DFT results

Crystal  Space group  Functional  Result
MoCrRh6  P4/mmm  r²SCAN  CIELAB lightness 88; CIELAB a* 2; color parameter b* 0.00; C* value in CIELAB color space 2
SrSn2Te3  Immm  r²SCAN+rVV10  m_e* along b 0.051 m_e; electron m* (∥ a) 0.74 m_e; m_e* along c 2.0 m_e
Co5Pd  Cmmm  r²SCAN  Re(ε) at 633 nm -11; imaginary dielectric function ε_2(633 nm) 23
Rb4TlY3O8  R-3m, #166  r²SCAN  average volume per atom 17.0 A^3/atom
Sr2AgBi2  C2/m, #12  r²SCAN+rVV10  Sr-4d N(E_F) per eV per Sr atom 0.087; Ag-4d N(E_F) per eV per Ag atom 0.019; Bi-6s N(E_F) per eV per Bi atom 0.010; Bi-6p N(E_F) per eV per Bi atom 0.20
Ni4Si  I4/m  r²SCAN  interband ε_2 at 3 eV 8.9; interband ε_2 at 5 eV 6.7
C12H15N5O5  P-1, #2  r²SCAN+rVV10  d_NN(H–N) 1.01 Å; d_NN(C–H) 1.08 Å; d_NN(C–O) 1.22 Å; d_NN(O–N) 1.24 Å; d_NN(C–N) 1.35 Å
NpAuGa  P63/mmc, #194  r²SCAN  d_NN(Au–Ga) 2.63 Å; d_NN(Np–Au) 3.20 Å
Pr2ThS5  Pnma, #62  r²SCAN  hole effective mass along a 0.77 m_e; hole eff. mass (c direction) 0.96 m_e; hole mass along the b-axis 1.4 m_e
YScB4  P6/mmm  r²SCAN  Re(ε) at 633 nm 6.1; imaginary dielectric function ε_2(633 nm) 9.6
Zr6O2N  Pnnm, #58  r²SCAN  bulk modulus B 168 GPa
HoPt3  Pm-3m, #221  r²SCAN  occupation n_5d per Ho atom 2.3; occupied Ho 5d band center relative to the Fermi level -3.44 eV; occupation n_5d per Pt atom 9.0; occupied Pt 5d band center relative to the Fermi level -3.06 eV